Formula, Symmetry, System, observed, Functional, Remark, Result
HfVS4, P-4m2, -, -, MACE-MPA-0 (machine-learned potential), doubtful, lowest zone-center optical phonon frequency (negative if imaginary) 58.08 cm^-1
AgIn₂Au₃, C2/m, at 6 GPa, -, r2SCAN+rVV10, -, calculated energy gap 0.00 eV
cubic CdTe, -, +2.4% biaxial strain in the (001) plane, unstrained CdTe (F-43m): band gap 1.44 eV (298 K), GW (G0W0@LDA), -, calculated Eg (direct) 0.977 eV
CdFe₂La₂, Pbam, -, -, DFT-PBE, -, E_f 0.00 eV atom⁻¹
AlScY₂O₆, P6̄m2, +0.5% biaxial strain in the (0001) plane, -, DFT-PBE, -, strain energy 0.443 meV atom⁻¹; average of the two in-plane principal stresses (tension taken as positive) 1.196 GPa
Ga₅InN₆, P31m, +2% biaxial strain in the (10-10) plane, -, DFT-PBEsol, -, c 5.370 Å; calculated density 6.159 g cm⁻³; average nearest-neighbor distance 1.974 Å; shortest Ga–neighbor distance in the first coordination shell 1.935 Å; longest Ga bond length in the first coordination shell 1.998 Å; lattice strain perpendicular to the (101̄0) planes -1.246 %
Nb5MoC3N3, P3m1, +1.5% biaxial strain in the (0001) plane, -, DFT (r2SCAN), -, lattice strain perpendicular to the (0001) planes -0.820 %
Zn₂ScTe₃F, P6̄m2, -, -, PET-MAD-S 1.6 (machine-learned potential), -, elastic constant C44 9.11 GPa; Poisson's ratio (Voigt–Reuss–Hill average) 0.391; isotropic aggregate VP 3.747 km/s; vt (polycrystal) 1.583 km/s; θD from the mean sound velocity 191.9 K
rock-salt BaS, -, -, -, rSCAN, -, Voigt–Reuss–Hill shear modulus 26.50 GPa; E_VRH 66.29 GPa; elastic constant C11 99.82 GPa; elastic constant C12 16.62 GPa; elastic constant C44 19.43 GPa
4H-Ag, P6₃/mmc, -, "Ag (Fm-3m): Young's modulus 83 GPa (polycrystal, annealed, commercial purity); Ag (fcc, Fm-3m): shear modulus 28 GPa", DFT (r2SCAN), -, average DOS within approximately ±0.2 eV of the Fermi level 0.266 states/eV per atom; average Fermi velocity 14.15 10⁵ m/s; Voigt–Reuss–Hill shear modulus 29.27 GPa; E_VRH 80.25 GPa; elastic constant C11 140.3 GPa; elastic constant C12 90.70 GPa
Tl2InI3, Cmmm, -, -, WC, -, orientationally averaged effective hole mass (harmonic average) 0.300 m₀
rutile VO2, P42/mnm, -, -, RPBE, -, magnetic moment per atom 0.33 μ_B/atom
CoP4, Immm, at 6 GPa, -, DFT-PBEsol, -, unit cell dimension a 3.165 Å; lattice parameter b 4.699 Å; c 8.868 Å; calculated density 4.604 g cm⁻³; average nearest-neighbor distance 2.299 Å; shortest Co–neighbor distance in the first coordination shell 2.299 Å
Ga₂InAs₃, Imm2, +1% biaxial strain in the (010) plane, -, MACE-MPA-0 (machine-learned potential), -, strain energy 1.764 meV atom⁻¹; average of the two in-plane principal stresses (tension taken as positive) 1.096 GPa
Sn₇FeV₄Ho, Imm2, -, -, DFT-PBE, -, cell volume per atom 19.7 Å³/atom
Li₂Na₂OI₂, I4/mmm, -, -, SevenNet-0 (machine-learned potential), -, elastic constant C44 8.38 GPa
Al₂CuIr, P4/mmm, at 8 GPa, -, DFT-PBEsol, -, unit cell dimension a 2.931 Å; c 5.880 Å; calculated density 10.19 g cm⁻³; average nearest-neighbor distance 2.529 Å; shortest Ir–neighbor distance in the first coordination shell 2.564 Å; longest Ir bond length in the first coordination shell 2.564 Å
Ag₂SrSi₂, I4/mmm, +1% biaxial strain in the (001) plane, "unstrained Ag2SrSi2 (ThCr2Si2 type, I4/mmm): a = 4.38, c = 10.48 Å (X-ray diffraction), density 5.94 g/cm³ (X-ray density, X-ray diffraction)", DFT-PBEsol, -, unit cell dimension a 4.383 Å; c 10.28 Å; calculated density 6.046 g cm⁻³; average nearest-neighbor distance 2.638 Å; shortest Sr–neighbor distance in the first coordination shell 3.312 Å; longest Sr bond length in the first coordination shell 3.377 Å
Zn₁₃Fe, C2/m, +1.5% shear strain between [100] and [010], -, DFT-PBE, -, calculated energy gap 0.00 eV
Ni₂Pt, P2/m, +1% biaxial strain in the (001) plane, -, DFT-PBEsol, -, magnetic moment per atom 0.55 μ_B/atom
Sn3GeO8, P2, -1% uniaxial strain along [010], -, DFT-PBE, doubtful, orientationally averaged effective hole mass (harmonic average) 1.183 m₀
BaSr2Sn3O6, C2, -, -, DFT (LDA), -, calculated density 6.338 g cm⁻³; average nearest-neighbor distance 2.163 Å; unit cell dimension a 9.746 Å; lattice parameter b 5.717 Å; c 7.193 Å; interaxial angle β in the conventional cell 91.53 degrees
CoK₂Te₂O₆, C2/m, -, -, PBE+U, -, E_f -1.65 eV atom⁻¹
GeSi₂O₆, C2, "+1.5% biaxial strain in the (100) plane, other dimensions held", -, DFT (r2SCAN), -, calculated energy gap 5.01 eV
Al₃P₃N₈, P6̄, -, -, SevenNet-l3i5 (machine-learned potential), -, cell volume per atom 10.9 Å³/atom
β-cristobalite SiO₂, Fd3̄m, +2.4% uniaxial strain along [001], "SiO2 (amorphous): electron mass 0.5 m_e (film, tunnelling effective mass, thermally grown thin oxide, Fowler-Nordheim tunnelling)", PBE+D3(BJ), -, electron effective mass 1.05 m₀
Cd4Hg2SeTe5, P3m1, -1.2% biaxial strain in the (0001) plane, -, DFT-PBEsol, -, lattice strain perpendicular to the (0001) planes 1.020 %
InYN₂, P4/mmm, -, -, PET-OMAD-S (machine-learned potential), -, lowest zone-center optical phonon frequency (negative if imaginary) 118.0 cm^-1
InBi₂Sb₃Se₉, -, two-dimensional (2D) nanosheet, -, HSE06@PBE, -, calculated energy gap 1.10 eV
NbN, Fm3̄m, -, "band gap 0 eV (δ, cubic, a metal, no gap)", hybrid DFT (HSE06), -, calculated energy gap 0.00 eV
AsPO5, Cc, -, -, HSE06@PBE, -, calculated energy gap 4.72 eV
TiZrPb₂O₆, P4mm, -2% uniaxial strain along [110], -, DFT-PBEsol, -, ⟨ε⊥⟩ 0.918 %